Formula	Space group	System	Functional	Remark	Result
hcp Co	P63/mmc	-0.8% uniaxial strain along [1-100]	TM	doubtful	mean Fermi speed 3.462 10⁵ m/s
Zn3STe2	C222	-2.25% biaxial strain in the (001) plane	Stillinger-Weber (force field)	doubtful: it relaxed to a cell whose proportions differ from the given one's by over 8%	energy difference ΔE with respect to the unstrained lattice 7.061 meV/atom; avg. in-plane stress (+ = tension) -2.103 GPa